Calculated properties

GGA-PBEsol predicts that Au4 Ca1 Mg1 Y2 [R-3m, rhombohedral] has a density of states within about 0.4 eV of the Fermi level of 0.542 states/eV per atom. r2SCAN+rVV10 gives the Zr_Ni (q = 0) defect (6-fold site) in B2 La1 Ni8 Zr1 [P6/mmm, hexagonal] (36 atoms per supercell) a density of states within about 0.4 eV of the Fermi level of 0.539 states/eV per atom. GGA-PBEsol gives Nb substituting for Sc in Sc2Zn3In3 [Pmmm] (25% Nb) a density of states within about 0.4 eV of the Fermi level of 0.372 states/eV per atom. GGA-PBEsol predicts that the Cr_Pt (q = 0) defect (site 2 of 4) in Cr1 Nb2 Pt9 [P4/mmm, tetragonal] (24 atoms per supercell) has a density of states within about 0.4 eV of the Fermi level of 0.750 states/eV per atom, a spin polarisation near the Fermi level of 29.51 %, a net spin moment of the cell of 9.186 μB and a largest spin moment on one atom of 3.304 μB. rVV10 predicts that Hf2TiSe3Te3 [P3m1] (remark: doubtful) has a density of states within about 0.4 eV of the Fermi level of 0.317 states/eV per atom. r2SCAN+D3(BJ) gives Al1 B6 Nb7 [C2, monoclinic] (intermediate defect pair) a density of states within about 0.4 eV of the Fermi level of 0.247 states/eV per atom. DFT-LDA predicts that a neutral Al vacancy in PtAlO4 [I41md] (24-atom cell) has a density of states within about 0.4 eV of the Fermi level of 0.609 states/eV per atom. optB88-vdW gives the K_Ba defect in Ba1 Ge1 Pt1 [P213, cubic] (with 12.5% potassium) a density of states within about 0.4 eV of the Fermi level of 0.373 states/eV per atom. HISS predicts that Bi1 O6 Ru2 [P-31m, trigonal] has a density of states within about 0.4 eV of the Fermi level of 0.432 states/eV per atom. r²SCAN predicts that Cu substituting for Pd in MgPd3Au3 [P63/m] (1 in 12) has a density of states within about 0.4 eV of the Fermi level of 0.307 states/eV per atom. r2SCAN+SOC predicts that the Ga_In defect in In1 Ni4 Pd1 [F-43m, cubic] (sublattice concentration 1/4) has a density of states within about 0.4 eV of the Fermi level of 1.057 states/eV per atom. r²SCAN gives the Ag_i (q = 0) defect in Ag4 Al1 Zn2 [Cmmm, orthorhombic] (28 atoms per supercell) (remark: doubtful: the cells may differ in a second way, such as a distortion that only some of them made, so their differences needn't come from the stated change) a density of states within about 0.4 eV of the Fermi level of 0.246 states/eV per atom. HISS gives Ge1 Ti3 [I4/mmm, tetragonal] a density of states within about 0.4 eV of the Fermi level of 0.597 states/eV per atom. rev-vdW-DF2 gives the As_Se defect (site 2 of 4) in Mo3 Nb1 Se8 [P-6m2, hexagonal] (sublattice concentration 1/24) a density of states within about 0.4 eV of the Fermi level of 0.369 states/eV per atom. HSE predicts that the Sn_Mg (q = 0) defect in La1 Mg1 Sn1 [P63/mmc, hexagonal] (36 atoms per supercell) has a density of states within about 0.4 eV of the Fermi level of 0.262 states/eV per atom. mBEEF predicts that the Hf_Cu (q = 0) defect in Cu2 Ga2 Hf1 Ni2 Ti1 [P-4m2, tetragonal] (32 atoms per supercell) has a density of states within about 0.4 eV of the Fermi level of 0.428 states/eV per atom. GGA-PBEsol predicts that the Au_Co defect (next to 9 Co, 1 Fe and 2 Ni) in Co7 Fe1 Ni2 [P-1, triclinic] (sublattice concentration 1/21) has a density of states within about 0.4 eV of the Fermi level of 1.081 states/eV per atom, a spin polarisation near the Fermi level of -57.29 %, a net spin moment of the cell of 43.81 μB and a largest spin moment on one atom of 2.616 μB. r²SCAN predicts that the Zr_i (q = 0) defect in C1 Se1 Ti1 Zr1 [P-6m2, hexagonal] (32 atoms per supercell) has a density of states within about 0.4 eV of the Fermi level of 0.400 states/eV per atom. HSE predicts that the Zn_In defect (11-fold site) in Au7 In6 Sn2 [R3, rhombohedral] (sublattice concentration 1/12) has a density of states within about 0.4 eV of the Fermi level of 0.306 states/eV per atom. r²SCAN predicts that the Va_Zr (q = 0) defect in Bi2 Hf3 V1 Zr3 [P31m, trigonal] (27 atoms per supercell) (remark: doubtful: the average over energy may be far from the value at the Fermi level itself, and can even change the other way) has a density of states within about 0.4 eV of the Fermi level of 0.763 states/eV per atom. r2SCAN+rVV10 gives Sc2Mn2CSi2 [I4/mmm] a density of states within about 0.4 eV of the Fermi level of 0.658 states/eV per atom, a spin polarisation near the Fermi level of 3.90 % and a largest spin moment on one atom of 1.009 μB. HSE predicts that Al2 Ni2 Si2 Ta1 Ti1 [Pmm2, orthorhombic] has a density of states within about 0.4 eV of the Fermi level of 0.428 states/eV per atom and a highest zone-centre vibration of the computed cell of 397.9 cm⁻¹. GGA-PBEsol gives Ba substituting for Sr in SrMg4Ge3 [P4/mmm] (1 in 4) a density of states within about 0.4 eV of the Fermi level of 0.196 states/eV per atom. MS-PBEl gives Be substituting for Ga in B2 CoGa [Pm-3m] (1 in 16) a density of states within about 0.4 eV of the Fermi level of 0.504 states/eV per atom.